DFT results

Compound	Space group	System	Theory	Remark	Se 3d BE shift referenced to the selenium-on-silicon defect with charge 0 [eV]
diamond cubic Si	Fd-3m	In on Si's site next to Se on Si's site, charge +1, atom: Se with 3 Si at 2.45 Å and 1 In at 2.77 Å, part of the defect	HSE06 ΔSCF on r2SCAN geometries	such values missed their lab check, which had only other elements; one k-point can split like atoms by about 0.3 eV; less sure, as charge may have moved towards the hole	0.81